Simulation summary

Task: estimate the RPBE//rev-vdW-DF2 result for the bond scission of adsorbed CH<sub>2</sub>CHCH that gives CH<sub>2</sub>CCH* and H* on rhodium (100).
Answer: activation barrier from the adsorbed reactant 0.26 eV